1. tantalum vanadium oxide (TaVO5) (Cc): G₀W₀@r2SCAN (with r2SCAN's spin-orbit coupling added) calculated least direct gap by G0W0 with spin-orbit coupling 4.23 eV, calculated excess of the least direct gap over the band gap by G0W0 with spin-orbit coupling 0.16 eV
2. NaSrBiF6 (Imm2): G₀W₀@r2SCAN (with r2SCAN's spin-orbit coupling added) calculated least direct gap by G0W0 with spin-orbit coupling 7.75 eV, calculated excess of the least direct gap over the band gap by G0W0 with spin-orbit coupling 0.41 eV